[DD-PBE0 on HSE06 geometries] β-Ga2O3 (C2/m), Fe on Ga's site next to Zn on Ga's site, charge 0, spin 2, on the Ga site with 4 O at a mean 1.84 Å and the Ga site with 6 O at a mean 2.00 Å, about C1 symmetry: total spin population on the Fe atoms = 3.63 electrons, total spin population on the Ga atoms = 0.03 electrons, total spin population on the O atoms = 0.34 electrons, total spin population on the Zn atoms = 0.00 electrons